Simulation summary

Calculations on Bi substituting for Si (site 2 of 2) in AuSiAs [P1] (1 in 12) with SCAN (remark: doubtful: it includes the strain energy of another functional's geometry) yield a substitutional energy of 1.6 eV.
Calculations on a (100)-oriented film of Nb₈Ta (about 10 Å thick, with hafnium in place of the outermost niobium) with r²SCAN yield a calculated bandgap of 0.0 eV.
Calculations on Ge substituting for Nb in fergusonite NbLaO₄ [#15] (1/4 substitution) with r²SCAN+D3(BJ) yield a substitutional energy of 6.3 eV.
With r²SCAN+D3(BJ), we obtain for the (1 0 0) facet of SnIrBaGe [#129] (slab thickness = 4.2 Å) a surface energy of 0.9 J/m^2.
With HSE06, we obtain for GaAlIn₈P₆Sb₄ [#5] a mean separation ⟨d⟩ between gallium and its 4 closest neighbors of 2.559 Å and a mean separation ⟨d⟩ between aluminum and its 4 closest neighbors of 2.553 Å.
Calculations on Ru substituting for Ti in rock-salt TiC [Fm-3m] (1 in 16) with rev-vdW-DF2 yield a DOS near E_F (about ±0.4 eV) of 0.305 states/eV per atom.
Calculations on the (100) surface of FePt [C2/m] (17.3 Å film) with LDA (remark: doubtful: it includes the strain energy of another functional's geometry) yield a surface energy of 2.2 J/m^2.
Calculations on Sn substituting for Ga in Co2Ga2Ge [P-3m1] (1 in 12) with GGA-PBEsol yield a DOS near E_F (about ±0.4 eV) of 0.609 states/eV per atom.
Calculations on the (0 1 0) facet of SnPbS₂ [#12] (slab thickness = 6.2 Å) with r²SCAN yield a surface energy of 0.4 J/m^2.
Calculations on the (0001) surface of Rh2Pd [P-3m1] (13.2 Å film) with HSE06 yield a calculated bandgap of 0.0 eV.
Calculations on Al substituting for Li in Li₂O [#225] (1/32 substitution) with r²SCAN yield a lattice parameter a of 4.638 Å and a ⟨d_NN⟩ (dopant site, 4-fold coordination) of 1.821 Å.
Calculations on the (001) surface of YFe4Sn6 [I-42m] (9.4 Å film) with r²SCAN yield a surface energy of 0.7 J/m^2.
Calculations on the (11-20) surface of HfAuN [R-3m] (10.5 Å film) with HISS yield an electron affinity χ of 3.7 eV.
Calculations on a neutral Ta-on-W antisite defect (next to 8 Ta) in W₅Ta₇ [#65] (24-atom simulation cell) with r²SCAN yield an average displacement of first-nearest-neighbor atoms away from the defect site of 0.025 Å and a largest atomic shift in the host crystal of 0.026 Å.
Calculations on a neutral H interstitial in GaLa₃O [#123] (vs. pure elements, 25 atoms/cell) with GGA-PBEsol yield a defect formation energy of -0.5 eV.
With r²SCAN+D3(BJ), we obtain for the neutral Al vacancy (site 1 of 2) in Al₄GeSiO₁₀ [#38] (48-atom simulation cell) a max. atomic spin moment m_s of 0.643 μ_B.
Calculations on the (10-10) facet of Fe₃As [#194] (slab thickness = 4.3 Å) with LDA (remark: doubtful: it includes the strain energy of another functional's geometry) yield a surface energy of 1.9 J/m^2.
With PET-OMat-S (machine-learned potential), we obtain for In₆PtSr₂ [#164] a bulk modulus B_0 of 44 GPa.
With GGA-PBEsol, we obtain for a neutral In vacancy (next to 3 As and 1 Sb) in In4Ga3As4Sb3 [Cm] (42-atom cell, from the pure elements) (remark: doubtful) a defect formation energy of 1.2 eV.
Calculations on Rh₈W₃V [#12] with r²SCAN+SOC (remark: doubtful: it includes the strain energy of another functional's geometry) yield a ΔE_f of -0.2 eV atom⁻¹.
Calculations on Gd substituting for Ca in cubic CaSiO₃ perovskite [#221] (1/8 substitution) with GGA-PBEsol (remark: doubtful) yield a net spin magnetisation per cell of 6.654 μ_B and a max. atomic spin moment m_s of 6.478 μ_B.
With HSE06, we obtain for the (010) surface of RhPtGe2 [Pmn21] (16.6 Å film) (remark: doubtful: it includes the strain energy of another functional's geometry) a surface energy of 2.1 J/m^2.
With HISS, we obtain for the (0 1 0) facet of Al₂Ga₃NP₄ [#8] (slab thickness = 3.7 Å) an electron affinity χ of 3.3 eV.
Calculations on the (0001) facet of Pt₃IrSb₈ [#148] (slab thickness = 3.7 Å) with r²SCAN yield a DOS near E_F (about ±0.2 eV) of 0.438 states/eV per atom.
With PBE0-1/3, we obtain for Ga₃InP₂Sb₂ [#115] a calculated widest gap in the density of states around E_F of 1.938 eV and a calculated energy separation between the highest filled and lowest empty states of 1.938 eV.
Calculations on neutral interstitial Zr in ordered Hf₀.₈Zr₀.₂S₂ [#164] (vs. pure elements, 60 atoms/cell) with SevenNet-0 (machine-learned potential) (remark: doubtful: it includes the strain energy of another functional's geometry) yield a defect formation energy of -2.2 eV.
With r²SCAN+D3(BJ), we obtain for In9Ga3SbSe11 [Cm] (close pair) a calculated widest gap in the density of states around E_F of 0.724 eV and a calculated energy separation between the highest filled and lowest empty states of 0.724 eV.
With HSEsol, we obtain for Cr₂Nb₂HfN₅ [#160] a max. atomic spin moment m_s of 2.615 μ_B.
With r²SCAN, we obtain for a neutral Zn-on-Co antisite defect in Zn₂PtCo [#123] (32-atom simulation cell) a DOS near E_F (about ±0.4 eV) of 0.320 states/eV per atom, a near-E_F spin polarization of -11.69 %, a net spin magnetisation per cell of 10.29 μ_B and a max. atomic spin moment m_s of 1.701 μ_B.
Calculations on Sc substituting for La (next to 4 Ag, 6 La and 4 Zn) in La4AgZn3 [P4/mmm] (1 in 16) with HSE06 yield a DOS near E_F (about ±0.4 eV) of 0.779 states/eV per atom.
With r²SCAN+D4, we obtain for Br substituting for O (site 3 of 4) in Cu₃LaBa₂O₇ [#99] (1/28 substitution) (remark: doubtful) a substitutional energy of 2.9 eV.
With r²SCAN, we obtain for Ag₅MgSr [#119] a lattice parameter a of 7.265 Å, a unit-cell edge length c of 5.485 Å, a mass density of 7.472 g/cm3, an average nearest-neighbour interatomic distance of 2.842 Å and a minimum atomic pair distance r_min of 2.743 Å.